First-principles data

Formula, Space group, System, Functional, Remark, Result
calcium aluminum arsenide Ca3Al2As4, C2/c, -, HSE, -, computed least direct gap 1.73 eV; computed band gap with spin-orbit coupling 1.70 eV
"film of P42/nmc ZrO2(001) on P63mc CdSe(10-10), lattice match 2", -, -, r²SCAN+rVV10, -, work of separation 0.478 J/m²; shortest distance across 2.31 Å; interface dipole -0.149 eV
Sr3Ga2O6, R3, carriers: electrons, "HSE06 with spin-orbit coupling where it matters, at 300 K", -, density-of-states mass of the electrons in HSE06 0.41 mₑ
C2/c CaAl4O7(110) on Fm-3m KF(100), -, -, r²SCAN+rVV10, -, work of separation 1.17 J/m²; shortest distance across 1.75 Å; interface dipole 2.51 eV
Os(0001) contact to monolayer Bi2Se3, -, -, r²SCAN+rVV10, the sheet didn't stay whole, unrelaxed work of separation 3.68 J/m²; spacing 2.18 Å; work function of the contact 5.49 eV; change of vacuum level on adding the sheet -0.274 eV
AuZr on amorphous HfSiO4, -, -, r²SCAN with HSE06 band edges, a learned potential made the glass; doubtful, hole barrier 4.76 eV
TiSi2O6, C2/c, -, r²SCAN, -, shear modulus 72 GPa; Young's modulus 178 GPa
film of P-6m2 NbN(10-11) on R-3 Pd20Te7(01-12), -, -, r²SCAN+rVV10, -, work of separation 3.33 J/m²; shortest distance across 2.18 Å; contact potential -1.17 eV
film of R32 Ni3S2(10-11) on Fm-3m CaTe(100), -, -, r²SCAN+rVV10, this method failed a lab check: work of separation, work of separation 0.627 J/m²
P63mc ZnO(11-20) on F-43m ZnS(100), -, -, r²SCAN+rVV10, -, work of separation 1.41 J/m²; shortest distance across 1.92 Å; interface dipole 0.408 eV
"F-43m ZnSe(110) on Fm-3m ThO2(110), fit 3", -, -, r²SCAN+rVV10, -, work of separation 0.526 J/m²; shortest distance across 1.91 Å; interface dipole 1.75 eV
film of Fm-3m Al(110) on F-43m GaN(110), -, -, r²SCAN+rVV10, this method failed a lab check: work of separation, work of separation 2.18 J/m²